Formula & System & Theory & Remark & Result \\
\hline
a-InGaZnO$_{4}$ obtained at a quenching rate of 3 K ps⁻¹ & Zn atom (neighbours O at 1.89, 1.93, 2.09 and 2.23 Å; nearest metal Zn at 2.91 Å; 2.14 Å from the defect) at an O vacancy (charge +2; the missing O was bonded to 1 In, 1 Ga and 2 Zn; nearest metals Zn at 2.1 Å, Zn at 2.2 Å, Ga at 2.2 Å, In at 2.3 Å and Ga at 2.9 Å) & LAK ΔSCF on r2SCAN geometries & not checked against measurements; a learned potential made the glass; without the cell's charged background, about 0.2 eV higher per unit of positive charge & Zn 2p binding energy relative to the average for zinc in the defect-free film 0.50 eV \\
(101) surface of α-cristobalite SiO$_{2}$ with Si-CH$_{3}$ groups at a coverage of 4.9 nm⁻² & F atom (in FXe; bonded to Xe) of reacted XeF2 (split into CH3FXe (with CH3 from the slab, with no bond to the surface) and F (on Si)), adsorption density 0.61 nm⁻² & PBEsol ΔSCF on r2SCAN+rVV10 geometries & not checked against measurements; other products may be lower & chemical shift ΔE$_{b}$ of the fluorine 1s binding energy relative to fluorine bonded to xenon in XeF$_{2}$ vapour -4.13 eV \\
Cl-covered Si(001)-2×1 with rebonded SB steps & reaction GeH4(g) + Cl* → H* + GeH3Cl(g) (exchange with a surface group; the two bonds swap partners) at a surface Si atom that is rebonded to a step, 4.73 nm² cell & ωB97M-V//r2SCAN+rVV10 & not checked against measurements & adsorption energy of the reactant before it reacts (negative values mean binding) -0.34 eV; energy change on going from the separated reactants to the separated products 0.22 eV; product-complex energy relative to the separated reactants (products adsorbed, not yet desorbed) -0.09 eV; desorption energy of the gas-phase product 0.31 eV \\
baddeleyite-type hafnium oxide & nitrogen replacing oxygen, charge -1, on the O site with 4 Hf at 2.14 to 2.25 Å, atom: Hf with 6 O at 2.06 to 2.26 Å and 1 N at 2.12 Å, 2.1 Å from the defect & PBEsol ΔSCF on r2SCAN geometries & such values missed their lab check, which had only other elements; the frozen core may make Hf's shifts 10 to 20% too large & binding-energy shift of the Hf 4f photoemission peak from its position in the defect-free material -0.59 eV \\
RuH(PF$_{3}$)$_{2}$(ads) → Ru(PF$_{3}$)$_{2}$(ads) + H(ads) on the Ru(0001) surface & - & harmonic transition-state theory on optB88-vdW//rev-vdW-DF2 & the same calculation in rev-vdW-DF2 missed its lab check on barriers & common logarithm of the rate constant of the back reaction in s⁻¹ per site, at 300 °C and unit coverages 10.5 \\
bare (110) face of molybdenum & reaction C3H9Si* + H2 → C3H10Si + H* at a full inhibitor layer of chlorotrimethylsilane (bound by SiMe3Cl → SiC3H9* + Cl*; 2.0 per nm²), 1.54 nm² periodic slab model & r2SCAN+rVV10 & the saddle covers only an earlier part of the step & lower bound on ν$_{imag}$ of the transition state 325 cm⁻¹; zero-point energy correction to the transition-state energy relative to the separated reactants 0.09 eV \\
the reaction Co(CO)* → Co* + CO* on Co/Si-terminated CoSi(100) precovered with 9.4 SiCl per nm² & 1.17 nm² cell & harmonic transition-state theory on RPBE//rev-vdW-DF2 & the layer rearranges into a higher form than its reference, and a lower one may exist; the barrier may be too high, as the path starts above the reactants' lowest state & log10 of the forward rate constant in s⁻¹ at 200 °C 1.2; log10 of the forward rate constant in s⁻¹ at 300 °C 3.6; log10 of the forward rate constant in s⁻¹ at 400 °C 5.3; common logarithm of the rate constant of the back reaction in s⁻¹ per site, at 300 °C and unit coverages 6.7 \\
amorphous In-Ga-Zn oxide (In:Ga:Zn = 10:1:1) & O atom (neighbours In at 2.06 Å (which has 4 O), In at 2.20 Å (6 O), In at 2.20 Å (6 O), In at 2.42 Å (5 O); 2.83 Å from the defect) at an O vacancy (charge 0; the missing O was bonded to 2 In and 1 Ga; nearest metals Ga at 1.8 Å, In at 2.1 Å, In at 2.6 Å, In at 3.1 Å and In at 3.2 Å) & DFT-r2SCAN & not checked against measurements; a learned potential made the glass; it may ionize in a larger cell; with the core hole its sign may differ & O 1s BE shift (initial state only) vs. mean O BE of the defect-free film 0.66 eV; initial-state chemical shift of the O 1s XPS binding energy from the same atom's defect-free value 0.21 eV \\
gaseous MoCp2H⁺ & triplet, cation of: bis(cyclopentadienyl)hydridomolybdenum & ωB97X-D3(BJ) & - & net Hirshfeld charge on the Mo atom 0.57 e; Hirshfeld partial charge on each cyclopentadienyl group 0.25 e; Hirshfeld charge of the monatomic H ligand on the Mo center -0.07 e; Hirshfeld spin population on the Mo atom 1.69; Hirshfeld spin population on each cyclopentadienyl ligand 0.15; unpaired spin population on the terminal H of the central Mo from Hirshfeld analysis 0.02 \\
non-crystalline In–Ga–Zn oxide with [In]:[Ga]:[Zn] = 3:1:1 & O atom (bonded to 2 In, 1 Ga and 1 Zn at 1.98 to 2.31 Å), defect-free, melt-quenched sample 2 & HSE06 on r2SCAN geometries & such values missed their lab check; a learned potential made the glass & ¹⁷O quadrupole coupling C_Q (eQV_zz/h) 3.95 MHz \\